Calculated properties

* W2Ta (I4/mmm): PBE density of electronic states g(E) within roughly 0.2 eV on either side of the Fermi level 0.388 states/eV per atom, mean Fermi speed 8.106 10⁵ m/s
* rock-salt CdTe (Fm-3m): LDA density of electronic states g(E) within roughly 0.2 eV on either side of the Fermi level 0.431 states/eV per atom, mean Fermi speed 5.969 10⁵ m/s, shear modulus (VRH average) 26.70 GPa, E_Hill 70.57 GPa, elastic stiffness c11 130.1 GPa, elastic stiffness c12 33.72 GPa [expt.: CdTe (F-43m): shear modulus = 13.9 GPa (polycrystal); CdTe (zincblende, F-43m): Young's modulus = 37 GPa]
* tetragonal LaPdRuSn2 (I-4m2), +1.6% uniaxial strain parallel to [001]: r2SCAN+rVV10 density of electronic states g(E) within roughly 0.2 eV on either side of the Fermi level 0.576 states/eV per atom
* orthorhombic TaVN2 (Imm2), same cell size and shape as TaNbN2: PBEsol density of electronic states g(E) within roughly 0.2 eV on either side of the Fermi level 0.097 states/eV per atom
* MoTiN2 (P-6m2): LDA density of electronic states g(E) within roughly 0.2 eV on either side of the Fermi level 0.610 states/eV per atom, mean Fermi speed 2.577 10⁵ m/s
* orthorhombic Hf4C3N (Cmmm), +3% uniaxial strain parallel to [100]: PBEsol density of electronic states g(E) within roughly 0.2 eV on either side of the Fermi level 0.170 states/eV per atom, energy relative to the unstrained structure 15.37 meV atom⁻¹, uniaxial stress σ (positive in tension) 13.45 GPa
* hexagonal NiMn (P-6m2): PBE (remark: doubtful) density of electronic states g(E) within roughly 0.2 eV on either side of the Fermi level 1.577 states/eV per atom, mean Fermi speed 2.617 10⁵ m/s
* monoclinic ordered Hf0.5Ti0.5VSi2 (Pm), +3% shear deformation between [100] and [010]: r2SCAN+rVV10 density of electronic states g(E) within roughly 0.2 eV on either side of the Fermi level 0.569 states/eV per atom
* CdI2-type FeBr2, +1% uniaxial strain parallel to [11-20]: LDA density of electronic states g(E) within roughly 0.2 eV on either side of the Fermi level 1.050 states/eV per atom, mean Fermi speed 1.045 10⁵ m/s, spin polarization around the Fermi energy -100 %, maximum spin magnetic moment on a single atom 3.436 μB, energy relative to the unstrained structure 0.525 meV atom⁻¹, uniaxial stress σ (positive in tension) 0.676 GPa [expt.: unstrained FeBr2 (hexagonal, P-3m1): ordered moment = 4.4 μB (for Fe, neutron diffraction)]
* Cu3Ti-type Cu3Sn, -1.5% biaxial strain parallel to (001): RPBE density of electronic states g(E) within roughly 0.2 eV on either side of the Fermi level 0.254 states/eV per atom
* Ga-II (I-43d), +3% uniaxial strain parallel to [110]: LDA density of electronic states g(E) within roughly 0.2 eV on either side of the Fermi level 0.438 states/eV per atom
* rhombohedral Ni4PtSi3 (R3), same cell size and shape as Ni4GeSi3: r2SCAN density of electronic states g(E) within roughly 0.2 eV on either side of the Fermi level 0.440 states/eV per atom